Simulation summary

crystal, symmetry, system, functional, cell volume per atom [Å³ per atom]
rhombohedral CoAuIn4, #166, +1.2% biaxial strain in the (10-10) plane, DFT (PBE), 22.6